Computed values

Q: What does r2SCAN+rVV10 give for EtSH adsorbed on fluorinated α-Al2O3(1-102), with 8.2 terminal F and 8.2 bridging F per nm² (coverage 0.82 per nm², intact) (remark: the surface is metastable, as it has a lower form; a bond of the surface opens)?
A: The minimum S-Al distance between adsorbate S and surface Al is 2.43 Å, the closest H···F hydrogen-bonding contact, adsorbate S-H as donor is 2.14 Å and the largest Δr(S–C) upon adsorption is 0.031 Å.